First-principles data

When missing O atom with S added, near the boundary of amorphous La2O3 on amorphous SiO2 (1.8 Å into the a-La2O3 from interface 1) is calculated with HISS (remark: one site in one model; the defect moves or rebonds away from this site; includes a wider rearrangement of the stack; an unsure charge correction; its depth differs with its charge; the same calculation in HSE06 missed its lab check), the thermodynamic charge-state transition energy (+2/0) measured from the valence band top of amorphous La2O3 is 2.89 eV.